Computed values

trigonal mercury telluride (P3221), under biaxial strain of +1.5% in the (0001) plane | PET-MAD-S 1.6 (machine-learned potential) | elastic strain energy: 0.772 meV atom⁻¹ | average in-plane stress (tensile positive): 0.257 GPa